r2SCAN+rVV10 predicts that restructured clean m-ZrO$_2$(001) after adsorption of 0.9 HBr molecules per nm² (1.07 nm^2 surface supercell) (remark: from a provisional projection) has a mean ICOHP of the intact O–Zr back bonds before modification, for surface O bonded to 1 H of the added atoms of -6.33 eV and an ICOHP_avg,after of retained O–Zr back bonds for surface O coordinated by 1 added H of -3.85 eV.